{"compound": "Sc2Ge2Te5", "space_group": "Cm", "system": "(010) surface, 8.8 Å film", "method": "HSE06", "ionisation energy [eV]": 5.24}
{"compound": "BaMgS2O8", "space_group": "R-3", "system": "neutral Ba vacancy, 48-atom cell, from the pure elements", "method": "HSE06", "remark": "doubtful: it includes the strain energy of another functional's geometry", "defect formation enthalpy ΔHf [eV]": 12.79}
{"compound": "KCd2F5", "space_group": "Immm, #71", "system": "(100) surface plane, 3.5 Å thick film", "method": "HSE06", "average nearest-neighbor distance [Å]": 2.241, "z_max − z_min of the slab's atomic positions [Å]": 3.273, "separation of the closest pair of atoms [Å]": 2.183}
{"compound": "Ta3WRu2", "space_group": "Imma, #74", "method": "PBEsol", "lowest Γ-point phonon frequency excluding acoustic modes (imaginary reported as negative) [cm⁻¹]": 96.19}
{"compound": "AlGa5N5P", "space_group": "P1, #1", "method": "PET-OMat-S+D3(BJ) (machine-learned potential)", "formation enthalpy [eV/atom]": -0.58}
{"compound": "CaAlSiH", "space_group": "P3m1", "system": "(11-20) surface, 8.2 Å film", "method": "r²SCAN+rVV10", "specific surface energy [J m-2]": 1.13}
{"compound": "Sc4BBrCl4", "space_group": "C2/m, #12", "system": "(010) surface plane, 7.1 Å thick film", "method": "r²SCAN+SOC", "density of states within about 0.2 eV of the Fermi energy [states/eV per atom]": 0.565}
{"compound": "BaCaGa2Si2", "space_group": "P63/mmc, #194", "system": "neutral Ca vacancy, pure-element reservoirs, 36-atom supercell", "method": "rev-vdW-DF2", "remark": "doubtful: it includes the strain energy of another functional's geometry", "defect formation enthalpy ΔHf [eV]": 2.41}